ScGaO3 [R-3] | MACE-MPA-0 (machine-learned potential) | E_f: -2.73 eV per atom
Hf4TiSe5Te5 [P3m1], +0.75% [1-100] uniaxial strain | rev-vdW-DF2 | near-Fermi-level density of states (DOS, window half-width ≈ 0.4 eV): 0.331 states/eV per atom | strain energy E_s: 0.389 meV per atom | tension-positive uniaxial stress: 0.666 GPa
Zn2Mg2SSe3 [P3m1] | r²SCAN | volume per atom: 23.6 Å^3/atom
K2In3 [I4/mmm] | PET-OMat-S (machine-learned potential) | volume per atom: 38.2 Å^3/atom
C10H18Br2N4S2Sn [P-1], at 1 GPa | r2SCAN+D3(BJ) | lowest ω_opt(Γ) (< 0 if imaginary): 43.72 cm-1
Cd3MgS2Se2 [Cmmm], -0.5% [010] uniaxial strain | GGA-PBEsol | volume per atom: 20.5 Å^3/atom
K2GeI6 [I4/m] | r²SCAN (remark: doubtful) | reciprocal of the direction-averaged inverse hole effective mass: 1.706 mₑ
MgPd5Sn [P4/mmm] | AM05 | near-Fermi-level density of states (DOS, window half-width ≈ 0.2 eV): 0.608 states/eV per atom